First-principles data

compound, space group, system, method, thermoelectric power (TEP) at 600 K with doping of 1e+18 per cubic centimetre [μV/K], thermoelectric power (TEP) at 600 K with doping of 1e+19 per cubic centimetre [μV/K], thermoelectric power (TEP) at 600 K with doping of 1e+20 per cubic centimetre [μV/K]
Ag3BO3, R-3c, mobile electrons, r²SCAN + spin-orbit coupling, -516, -320, -141